First-principles data

BaTi3Pb5 (P6/mmm), no spin by r2SCAN -> shear elastic modulus 31 GPa, elastic modulus 80 GPa